Formula & Case & Theory & Remark & Result \\
\hline
outward migration of oxygen at the Ir(211) stepped surface & O_sub → O_ads between lowest-energy sites, starting depth ≤ 2.15 Å, weakest-bound of 11 adatoms per cell (15.1 nm⁻²), the rest coadsorbed & rev-vdW-DF2 + harmonic transition-state theory & not checked against measurements & log₁₀(k/s⁻¹) at 200 °C -11.7; log₁₀(k/s⁻¹) at 300 °C -7.4; log₁₀(k/s⁻¹) at 400 °C -4.3 \\
S-site-doped 2H-MoS$_2$ (P63/mmc) with an atomic ratio Sb/(S + Sb) of 1% (3.7×10²⁰ cm⁻³) & periodically doped bulk layered solid, neutral dopants, cell held at the pristine r2SCAN+rVV10 size and shape, no spin-orbit interaction & TASK on r2SCAN+rVV10 geometries & not checked against measurements & p/N$_A$ 1 \\